Computed values

Ba5P4 (space group Pnma, orthorhombic), (001) facet, terminated by 2 Ba, with 2 Ba and P beneath, from the bulk band edges by r²SCAN+rVV10 → electron affinity 0.90 eV
BiTiSbO6 (space group P-31c, trigonal), (0001) facet, terminated by half a plane of Bi, with 3 O beneath, from the bulk band edges by HSE → electron affinity 2.69 eV
Tl3B3S10 (space group P-1, triclinic), (101) facet, Tl-terminated, with 2 Tl beneath, from the bulk band edges by r²SCAN → electron affinity 2.99 eV
tungstic oxide (space group Pm-3m, cubic), (100) facet, terminated by half a plane of O, with WO2 beneath, from the bulk band edges by r²SCAN → electron affinity 6.36 eV; vs experiment: WO3 (P21/c): electron affinity 6.4 eV
Ca2Zr3O8 (space group C2/m, monoclinic), (110) facet, O-terminated, with O and Ca beneath, from the bulk band edges by r²SCAN → electron affinity 2.25 eV
Ba2Ag2CoO2Se2 (space group I4/mmm, tetragonal), (103) facet, BaAg-terminated, with OSe2 beneath, from the bulk band edges by r²SCAN → electron affinity 2.50 eV
cesium tribromocuprate(II) (space group C222_1, orthorhombic), (110) facet, Cs-terminated, with Br beneath, from the bulk band edges by HSE → electron affinity 4.22 eV
rhombohedral K2LiAlF6 (space group R-3m), (11-20) surface, ending in 2 F over K2LiAlF2, from the bulk band edges by HSE → electron affinity 0.14 eV
Ag2BeSiS4 (space group I-4), (112) surface, ending in half a plane of S over 2 S and Ag2BeSi, from the bulk band edges by HSE → electron affinity 3.69 eV
BiIrSe (space group P2_13, cubic), (110) facet, terminated by half a plane of Se, with Ir beneath, from the bulk band edges by r²SCAN → electron affinity 4.23 eV
NaMn2H2Si3BO11 (space group P-1), (001) surface, ending in H (out of NaH) over O, B, O, HO, O, O, Na (out of NaH), Si, Si and O, from the bulk band edges by HSE → electron affinity 2.64 eV
MgPtAu2O4 (space group P2/m, monoclinic), (11-1) facet, terminated by 2 O, with MgPtAu2 beneath, from the bulk band edges by HSE → electron affinity 4.69 eV
Sr2FeSbO6 (space group I4/m), (110) surface, ending in Sr2O2 over O, from the bulk band edges by HSE → electron affinity 1.16 eV
ordered In0.875Al0.125P (space group F-43m, cubic), (110) facet, In3AlP4-terminated, with P beneath, from the bulk band edges by HSE → electron affinity 3.99 eV
orthorhombic-I hafnium dioxide, (010) facet, O-terminated, with Hf, O and O beneath, from the bulk band edges by HSE → electron affinity 2.69 eV; vs experiment: HfO2 (phase not stated): electron affinity 2.7 eV
Ag2CdGeTe3Se (space group Cm, monoclinic), (010) facet, CdGeTeSe-terminated, with AgTe beneath, from the bulk band edges by r²SCAN+rVV10 → electron affinity 5.00 eV